1. Pu$_{3}$GeC (P6$_{3}$/mmc, No. 194): r2SCAN meta-GGA computed energy gap including spin-orbit interaction 0.00 eV
2. ScRuIrGa (F-43m): r2SCAN meta-GGA plasma energy 4.87 eV, rms band velocity at the Fermi level 4.47 ×10⁵ m/s, ρ·λ 9.94 ×10⁻¹⁶ Ω m²
3. K$_{2}$NiTe$_{2}$ (Immm, No. 71): r2SCAN+rVV10 shifted to the HSE06 gap real part of the refractive index for E ∥ a at 589 nm 3.24, refractive index at 589 nm for light polarized along b 2.67, refractive index for 589 nm light polarised parallel to the c-axis 2.12
4. TlSn$_{2}$SbO$_{8}$ (Cmmm, No. 65): r2SCAN meta-GGA formation energy -1.53 eV per atom